* ordered In0.4Ga0.6As0.2Sb0.8 (11-20) in #160, slab thickness = 4.4 Å: SOGGA electron affinity 3.76 eV
* Rb2AgRhCl6, (10-10)-oriented film, ≈12-Å-thick layer, indices in the ordered crystal's lattice basis: HISS electron affinity 2.80 eV
* CsBr in P63/mmc, (10-10) surface, 12.9 Å film: PBEsol+SOC electron affinity 0.96 eV
* LuScO3 in P63/mmc, (11-20) surface, 7.0 Å film: vdW-DF-cx electron affinity 1.71 eV
* ordered Ga0.25Al0.75P0.75As0.25, (11-20)-oriented film, ≈10-Å-thick layer, indices in the ordered crystal's lattice basis: DFT-PBEsol electron affinity 4.02 eV
* ordered PbS0.2Te0.8 (010) in #12, slab thickness = 6.7 Å: BEEF-vdW electron affinity 4.50 eV
* Ca2Hf3O8 (110) in #12, slab thickness = 5.5 Å: DFT (LDA) electron affinity 2.53 eV
* ordered Ba0.5Ca0.5O (010) in #62, slab thickness = 7.3 Å: r2SCAN+rVV10 electron affinity 1.09 eV
* zircon ScVO4 (110), slab thickness = 7.2 Å: HISS electron affinity 4.67 eV
* SrHF (100) in #129, slab thickness = 14.3 Å: hybrid DFT (HSE06) electron affinity 0.68 eV
* Rb2CdF2Cl2 (100) in #139, slab thickness = 4.6 Å: r2SCAN+D3(BJ)-ATM electron affinity 1.90 eV
* In2ZrF6 (010) in #12, slab thickness = 15.5 Å: DFT (r2SCAN) electron affinity 3.43 eV
* BiSBr in #11, atomically thin sheet, 1L: DFT (LDA) electron affinity 5.51 eV
* Rb2VF2Br4 (100) in #139, slab thickness = 11.2 Å: DFT (r2SCAN) electron affinity 5.68 eV
* Ga2AlB2P5 in Cm, (010) surface, 3.5 Å film: DFT (r2SCAN) electron affinity 3.91 eV
* Na2TlPO4 (100) in #121, slab thickness = 5.6 Å: r2SCAN+D3(BJ) electron affinity 2.07 eV